Computed values

We ran PBE+D3(BJ) on a N atom occupying a C lattice site (site 5 of 8) in 24R-SiC (dopant: N, 4.17%) (remark: doubtful) and found that its net spin moment of the cell is 0.248 μB and its largest spin moment on one atom is 0.010 μB.

When P substituting for Se in Tl3VSe4 (space group I-43m) (6.25% P) is calculated with revPBE, the net spin moment of the cell is 0.996 μB and the largest spin moment on one atom is 0.346 μB.

When a Bi atom occupying a Hf lattice site in Ba3ZrHf2O9 (barium zirconium hafnium oxide) (space group P4/mmm) (on 1 of 4 sublattice sites) is calculated with AM05 (remark: doubtful), the net spin moment of the cell is 0.249 μB and the largest spin moment on one atom is 0.050 μB.

When a neutral missing P atom in zinc-blende InP (supercell size: 32 atoms) is calculated with DFT-PBE (remark: doubtful), the net spin moment of the cell is 0.324 μB and the largest spin moment on one atom is 0.013 μB.

We ran WC on a neutral missing N atom in YInN2 (yttrium indium nitride) (space group R-3m) (supercell size: 28 atoms) (remark: doubtful) and found that its net spin moment of the cell is 0.080 μB and its largest spin moment on one atom is 0.003 μB.

When a neutral missing Si atom (site 2 of 2) in Si2SnGeO8 (space group Cmm2) (supercell size: 24 atoms) is calculated with DFT-PBEsol (remark: doubtful: the moment doesn't fit the electron count, so bands are partly filled on this k-mesh), the net spin moment of the cell is 3.876 μB and the largest spin moment on one atom is 0.473 μB.

When a Pb atom occupying a Ga lattice site (site 2 of 3) in InGa3O6 (indium gallium oxide) (space group Cm) (dopant: Pb, 16.7%) is calculated with DFT-PBEsol (remark: doubtful), the net spin moment of the cell is 0.302 μB and the largest spin moment on one atom is 0.063 μB.

We ran PW91 on a neutral missing Si atom in CrSi2 (chromium silicide) (space group P6_422) (supercell size: 27 atoms) (remark: doubtful: the moment doesn't fit the electron count, so bands are partly filled on this k-mesh) and found that its net spin moment of the cell is 2.576 μB and its largest spin moment on one atom is 0.619 μB.

We ran DFT-PBEsol on a neutral missing O atom (6-fold site) in double perovskite Sr2ZnMoO6 (space group I4/m) (supercell size: 30 atoms) and found that its net spin moment of the cell is 2 μB and its largest spin moment on one atom is 0.335 μB.

When Cu substituting for Cd in MgCdZnO3 (space group P21/m) (1 in 4) is calculated with DFT-PBEsol, the net spin moment of the cell is 0.999 μB and the largest spin moment on one atom is 0.543 μB.

We ran PBE+D3 on an O atom occupying a H lattice site in LaH2F (space group P6/mmm) (dopant: O, 6.25%) (remark: doubtful: the moment doesn't fit the electron count, so bands are partly filled on this k-mesh) and found that its net spin moment of the cell is 0.556 μB and its largest spin moment on one atom is 0.129 μB.

We ran DFT-PBE on a Sn atom occupying a Ga lattice site in chalcopyrite AgGaTe2 (on 1 of 8 sublattice sites) (remark: doubtful) and found that its net spin moment of the cell is 0.500 μB and its largest spin moment on one atom is 0.083 μB.

We ran WC on a Sn atom occupying a Sb lattice site in SbFeO3 (space group R3c) (on 1 of 6 sublattice sites) (remark: doubtful) and found that its net spin moment of the cell is 0.121 μB and its largest spin moment on one atom is 3.547 μB.

When an As atom occupying a Se lattice site in LiGaSSe (space group Pmn2_1) (dopant: As, 25%) is calculated with PBE+D3 (remark: doubtful), the net spin moment of the cell is 0.500 μB and the largest spin moment on one atom is 0.371 μB.

When Cl substituting for O (site 5 of 5) in NbVO5 (space group Cc) (1 in 20) is calculated with DFT-r2SCAN, the net spin moment of the cell is 1 μB and the largest spin moment on one atom is 0.555 μB.

We ran DFT-PBEsol on a P atom occupying an O lattice site (next to 2 Cd and 4 Mg) in Mg2CdO3 (magnesium cadmium oxide) (space group C2/m) (dopant: P, 8.33%) (remark: doubtful) and found that its net spin moment of the cell is 0.499 μB and its largest spin moment on one atom is 0.121 μB.

We ran DFT-r2SCAN on F substituting for O (site 2 of 3) in MoO3-II (space group P21/m) (4.17% F) (remark: doubtful: the moment doesn't fit the electron count, so bands are partly filled on this k-mesh) and found that its net spin moment of the cell is 0.556 μB and its largest spin moment on one atom is 0.062 μB.

When a neutral missing N atom (next to 3 In and 3 Sc) in AlScInN3 (aluminum scandium indium nitride) (space group P3m1) (supercell size: 24 atoms) is calculated with DFT-PBE, the net spin moment of the cell is 0.945 μB and the largest spin moment on one atom is 0.138 μB.

We ran DFT-HSE06 on a P atom occupying a Ge lattice site in 3C-GeC (on 1 of 16 sublattice sites) (remark: doubtful) and found that its net spin moment of the cell is 0.250 μB and its largest spin moment on one atom is 0.010 μB.

We ran PW91 on a P atom occupying an O lattice site (site 1 of 2) in YInO3 (yttrium indium oxide) (space group R32) (on 1 of 18 sublattice sites) and found that its net spin moment of the cell is 1 μB and its largest spin moment on one atom is 0.273 μB.

We ran DFT-HSE06 on an Al atom occupying a Zn lattice site (site 5 of 5) in HgZn5S3Se3 (space group P3m1) (dopant: Al, 20%) (remark: doubtful) and found that its net spin moment of the cell is 0.256 μB and its largest spin moment on one atom is 0.062 μB.

We ran DFT (LDA) on a N atom occupying an O lattice site (site 3 of 3) in Mg4ZnO5 (magnesium zinc oxide) (space group R-3m) (on 1 of 20 sublattice sites) and found that its net spin moment of the cell is 1 μB and its largest spin moment on one atom is 0.595 μB.

We ran DFT-r2SCAN on a neutral P-on-Al antisite in InAlPSb (space group P3m1) (supercell size: 36 atoms) (remark: doubtful) and found that its net spin moment of the cell is 0.249 μB and its largest spin moment on one atom is 0.024 μB.

When a Br atom occupying a Te lattice site in a sheet of MoSTe (on 1 of 12 sublattice sites) is calculated with DFT-PBEsol (remark: doubtful), the net spin moment of the cell is 0.448 μB and the largest spin moment on one atom is 0.073 μB.